{"formula": "Mg₄TeSe₃", "sg": "#129", "xc": "r²SCAN+rVV10", "E_form [eV atom⁻¹]": -1.33}
{"formula": "Cs₂LiAlTe₂Br₂", "sg": "#13", "xc": "r²SCAN+rVV10", "E_form [eV atom⁻¹]": -1.44}
{"formula": "NaSiSe₂", "sg": "#10", "xc": "r²SCAN+rVV10", "E_form [eV atom⁻¹]": -0.85}
{"formula": "Sc₄As₃Te", "sg": "#65", "xc": "DFT (r2SCAN)", "E_form [eV atom⁻¹]": -1.54}